DFT results

## Rb2HgCl4 (P4/mmm)
HSE06 results
calculated minimum direct energy gap: 3.01 eV

## PtGeSe (Pca21)
HSE06 results
calculated minimum direct energy gap: 1.48 eV

## RbUO3Cl (P21/m)
HSE06 results
calculated minimum direct energy gap: 3.82 eV

## Li5AlS4 (P21/m)
HSE06 results
calculated minimum direct energy gap: 4.86 eV
theoretical density: 1.91 g/cm³
energy relative to the most stable decomposition products: 13 meV atom⁻¹

## Na2Zn5Sc2S9 (P3m1)
HSE06 results
calculated minimum direct energy gap: 3.43 eV

## Cd6Ti6TeO20 (P1)
HSE06 results
calculated minimum direct energy gap: 4.03 eV
calculated energy gap including spin-orbit interaction: 3.99 eV

## chalcopyrite lithium aluminum telluride
HSE06 results
calculated minimum direct energy gap: 3.08 eV

## ScI3 (scandium iodide) (P63/mmc)
r2SCAN+rVV10 results
calculated minimum direct energy gap: 1.61 eV

## HgPb2P2 (P-3m1)
r2SCAN results
calculated minimum direct energy gap: 1.16 eV

## TlAsF6 (thallium hexafluoroarsenate) (R-3)
HSE06 results
calculated minimum direct energy gap: 6.37 eV

## HgBr2 (mercuric bromide) (R-3m)
HSE06 results
calculated minimum direct energy gap: 2.78 eV
measured: HgBr2 (Cmc21): band gap 3.6 eV

## CaBiO2Cl (P21/m)
HSE06 results
calculated minimum direct energy gap: 4.94 eV

## MoO2(TeO3) (P21)
HSE06 results
calculated minimum direct energy gap: 3.79 eV

## Cs2Al2As2O7 (P-3m1)
HSE06 results
calculated minimum direct energy gap: 5.54 eV
theoretical density: 3.88 g/cm³
energy relative to the most stable decomposition products: 16 meV atom⁻¹

## PbGeS2 (R-3m)
HSE06 results
calculated minimum direct energy gap: 0.48 eV

## LiLaTi2O6 (R3)
HSE06 results
calculated minimum direct energy gap: 4.34 eV